First-principles data

We ran PBE0-D3(BJ) on gaseous InMe2(OAc) and found that its coordination bond length In-C, central atom to ligand is 2.135 Å, its coordination bond length In-O, central atom to ligand is 2.242 Å, its q$_{IAO}$ of the central In is 1.13 e and its central-atom In charge from Bader charge analysis is 1.43 e.

When gaseous In(vinyl)3 is calculated with PBE0-D3(BJ), the coordination bond length In-C, central atom to ligand is 2.139 Å, the q$_{IAO}$ of the central In is 0.91 e and the central-atom In charge from Bader charge analysis is 1.28 e.

We ran ωB97X-D3(BJ) on gaseous InMe(Me-amd)⁻ (singlet, anion of: (N,N'-dimethylacetamidinato)(methyl)indium) and found that its distance from central In to ligand C is 2.277 Å, its distance from central In to ligand N is 2.417 Å, its smallest carbon–indium–nitrogen angle is 90 deg, its max. bond angle C-In-N is 91 deg and its N–In–N angle is 55 deg.

When gaseous In(CH2tBu)Cl2⁺ (doublet, cation of: dichloro(neopentyl)indium) is calculated with ωB97X-D3(BJ) (remark: the ion is at best metastable), the distance from central In to ligand C is 2.376 Å, the distance from central In to ligand Cl is 2.247 Å, the smallest carbon–indium–chlorine angle is 105 deg, the max. bond angle C-In-Cl is 110 deg and the Cl–In–Cl angle is 144 deg.

When gaseous InMe2(Me-amd) (name: (N,N'-dimethylacetamidinato)dimethylindium) is calculated with ωB97X-D3(BJ), the distance from central In to ligand C is 2.144 Å, the distance from central In to ligand N is 2.222 Å, the C–In–C angle is 131 deg, the angle between the In–C and In–N bonds is 111 deg and the N–In–N angle is 60 deg.

We ran ωB97X-D3(BJ) on gaseous InMe(SMe)⁺ (singlet, cation of: (methanethiolato)(methyl)indium) and found that its distance from central In to ligand C is 2.086 Å, its In–S distance is 2.279 Å and its angle between the In–C and In–S bonds is 178 deg.

We ran ωB97X-D3(BJ) on gaseous InMe2(GeH3) (name: (germyl)dimethylindium) and found that its distance from central In to ligand C is 2.150 Å, its In–Ge distance is 2.576 Å, its C–In–C angle is 121 deg, its smallest carbon–indium–germanium angle is 119 deg and its max. bond angle C-In-Ge is 120 deg.

We ran PBE0-D3(BJ) on gaseous In(CH2Ph)Cl2 and found that its coordination bond length In-C, central atom to ligand is 2.156 Å, its coordination bond length In-Cl, central atom to ligand is 2.327 Å, its q$_{IAO}$ of the central In is 0.98 e and its central-atom In charge from Bader charge analysis is 1.45 e.

When gaseous InMe3(PH3) is calculated with PBE0-D3(BJ), the coordination bond length In-C, central atom to ligand is 2.175 Å, the coordination bond length In-P, central atom to ligand is 2.880 Å, the q$_{IAO}$ of the central In is 0.84 e and the central-atom In charge from Bader charge analysis is 1.22 e.

We ran ωB97X-D3(BJ) on the reaction of In(CH$_3$)$_3$ with HCOOH to form In(HCOO)(CH$_3$)$_2$ and CH$_4$ in the gas phase and found that its r(In–C) of the reacting bond in the first reactant is 2.15 Å, its MBO of the reacting In–C bond in reactant 1 is 1.03, its net charge on the In atom in reactant 1 by Hirshfeld partitioning is 0.60 e, its length of the hydrogen–oxygen bond that reacts in the second reactant is 0.97 Å and its Mayer bond order in reactant 2 of the H–O bond involved in the reaction is 0.95.

We ran ωB97X-D3(BJ) on gaseous InMe(NEtMe) (name: (ethylmethylamido)(methyl)indium) and found that its distance from central In to ligand C is 2.189 Å, its In–N distance is 2.048 Å and its angle between the In–C and In–N bonds is 112 deg.

We ran ωB97X-D3(BJ) on gaseous InMeBr (name: bromo(methyl)indium) and found that its In–C distance is 2.191 Å, its In–Br distance is 2.498 Å and its angle between the In–Br and In–C bonds is 113 deg.

We ran ωB97X-D3(BJ) on gaseous InMeI2 (name: diiodo(methyl)indium) and found that its In–C distance is 2.126 Å, its distance from central In to ligand I is 2.616 Å, its angle between the In–C and In–I bonds is 123 deg and its I–In–I angle is 114 deg.

When gaseous [InMe2F]2 is calculated with PBE0-D3(BJ), the coordination bond length In-C, central atom to ligand is 2.131 Å, the coordination bond length In-F, central atom to ligand is 2.156 Å, the q$_{IAO}$ of the central In is 1.18 e, the central-atom In charge from Bader charge analysis is 1.49 e and the central atom–central atom distance is 3.379 Å.

When gaseous InMe2(StBu)⁺ (doublet, cation of: (tert-butanethiolato)dimethylindium) is calculated with ωB97X-D3(BJ), the distance from central In to ligand C is 2.100 Å, the In–S distance is 2.639 Å, the C–In–C angle is 155 deg and the angle between the In–C and In–S bonds is 102 deg.

We ran ωB97X-D3(BJ) on gaseous InMe(OMe)⁺ (singlet, cation of: methoxo(methyl)indium) and found that its distance from central In to ligand C is 2.075 Å, its In–O distance is 1.882 Å and its angle between the In–C and In–O bonds is 173 deg.